DFT results

| formula | space group | system | theory | remark | result |
|---|---|---|---|---|---|
| alpha-alumina | - | aluminum vacancy defect neighboring substitutional calcium on the aluminum site, in its lowest form at each charge | HSE06 | not checked against measurements | relaxation volume (charge state -2, electron reservoir at the VBM) 16.8 Å^3; relaxation volume at charge -2, Fermi level at the bottom of the conduction band 0.4 Å^3; linear strain dependence of the formation energy under in-plane biaxial tension on (001), defect charge -2, Fermi level pinned at the valence band edge -461 meV/%; strain derivative of the defect formation energy for uniaxial stress along [100] (tensile strain positive), charge state -2, E_F at the VBM, minimum over defect orientations -244 meV/%; maximum strain derivative of the defect formation energy over orientations, uniaxial tension along [100], charge state -2, Fermi level at the VBM -85 meV/% |
| quartz (silica) | P3₂21, No. 154 | substitutional tin on the silicon site neighboring substitutional magnesium on the silicon site, in its lowest form at each charge | r²SCAN | not checked against measurements | relaxation volume (charge state -1, electron reservoir at the VBM) 19.0 Å^3; relaxation volume at charge -1, Fermi level at the bottom of the conduction band 4.1 Å^3 |
| w-aluminum nitride | - | nitrogen vacancy defect neighboring substitutional sulfur on the nitrogen site, in its lowest form at each charge | DD-r2SCAN | not checked against measurements | relaxation volume (charge state -1, electron reservoir at the VBM) 14.4 Å^3; relaxation volume at charge -1, Fermi level at the bottom of the conduction band 7.4 Å^3; linear strain dependence of the formation energy under in-plane biaxial tension on (001), defect charge -1, Fermi level pinned at the valence band edge -350 meV/%; strain derivative of the defect formation energy for uniaxial stress along [100] (tensile strain positive), charge state -1, E_F at the VBM, minimum over defect orientations -181 meV/%; maximum strain derivative of the defect formation energy over orientations, uniaxial tension along [100], charge state -1, Fermi level at the VBM -71 meV/% |
| hexagonal gallium nitride | - | substitutional manganese on the gallium site neighboring substitutional lithium on the gallium site, in its lowest form at each charge | r²SCAN | not checked against measurements | relaxation volume (charge state -2, electron reservoir at the VBM) 2.8 Å^3; relaxation volume at charge -2, Fermi level at the bottom of the conduction band -8.6 Å^3; linear strain dependence of the formation energy under in-plane biaxial tension on (001), defect charge -2, Fermi level pinned at the valence band edge -17 meV/%; strain derivative of the defect formation energy for uniaxial stress along [100] (tensile strain positive), charge state -2, E_F at the VBM, minimum over defect orientations -21 meV/%; maximum strain derivative of the defect formation energy over orientations, uniaxial tension along [100], charge state -2, Fermi level at the VBM 2 meV/% |
| rutile germanium dioxide | - | substitutional platinum on the germanium site, in its lowest form at each charge | r²SCAN | not checked against measurements | relaxation volume (charge state +1, electron reservoir at the VBM) 4.9 Å^3; relaxation volume at charge +1, Fermi level at the bottom of the conduction band 13.1 Å^3 |
| cubic indium phosphide | F4̄3m, No. 216 | helium interstitial, in the lowest form on its migration path | PBEsol | a rival form or path lies close; the same calculation in r2SCAN missed its lab check | defect relaxation volume for q = 0 3.8 Å^3 |
| silicon-I | - | substitutional platinum dopant neighboring a substitutional aluminum dopant, in its lowest form at each charge | HSE06 | - | relaxation volume (charge state +1, electron reservoir at the VBM) 3.6 Å^3; relaxation volume at charge +1, Fermi level at the bottom of the conduction band 0.7 Å^3; linear strain dependence of the formation energy under in-plane biaxial tension on (001), defect charge +1, Fermi level pinned at the valence band edge -27 meV/%; strain derivative of the defect formation energy for uniaxial stress along [110] (tensile strain positive), charge state +1, E_F at the VBM, minimum over defect orientations -21 meV/%; maximum strain derivative of the defect formation energy over orientations, uniaxial tension along [110], charge state +1, Fermi level at the VBM -5 meV/% |
| ordered Hf₀.₅Zr₀.₅O₂ | Pc, No. 7 | substitutional tantalum on the hafnium site neighboring substitutional aluminum on the zirconium site, an ordered alloy, in its lowest form at each charge | r²SCAN | not checked against measurements | relaxation volume (charge state -1, electron reservoir at the VBM) -5.3 Å^3; relaxation volume at charge -1, Fermi level at the bottom of the conduction band -7.4 Å^3 |
| beta-Ga2O3 | C2/m | Cl on O's site next to Zn on Ga's site, in its lowest form at each charge | DD-r2SCAN | not checked against measurements | relaxation volume (charge state +1, electron reservoir at the VBM) 12.8 Å^3; relaxation volume at charge +1, Fermi level at the bottom of the conduction band 20.0 Å^3 |
| IrO₂ (iridium oxide) | P4₂/mnm, No. 136 | argon interstitial, most stable site, Ar next to 6 O and 6 Ir | r²SCAN | rough, from a coarse k-mesh | Ω_rel 10.3 Å^3 |
| 4H-silicon carbide | - | substitutional vanadium on the silicon site neighboring substitutional arsenic on the silicon site, in its lowest form at each charge | HSE06 | the pair may not be bound; not checked against measurements | relaxation volume (charge state +2, electron reservoir at the VBM) 3.9 Å^3; relaxation volume at charge +2, Fermi level at the bottom of the conduction band 4.7 Å^3; linear strain dependence of the formation energy under in-plane biaxial tension on (001), defect charge +2, Fermi level pinned at the valence band edge -190 meV/%; strain derivative of the defect formation energy for uniaxial stress along [100] (tensile strain positive), charge state +2, E_F at the VBM, minimum over defect orientations -76 meV/%; maximum strain derivative of the defect formation energy over orientations, uniaxial tension along [100], charge state +2, Fermi level at the VBM -75 meV/% |
| C | Fd-3m | Ge on C's site next to interstitial C, in its lowest form at each charge | r²SCAN | the spin is unsure | defect relaxation volume for q = 0 21.6 Å^3; (dE_f/dε_∥)_min over orientations, (001) biaxial strain, tension positive, q = 0 -1277 meV/%; largest (most positive or least negative) strain derivative of the formation energy among defect orientations, (001) biaxial tension, q = 0 -707 meV/%; strain sensitivity of the defect formation energy under [110] uniaxial tensile stress, signed minimum over orientations (q = 0) -677 meV/%; rate of change of the formation energy with uniaxial-stress tensile strain along [110], q = 0, highest value over orientations -327 meV/% |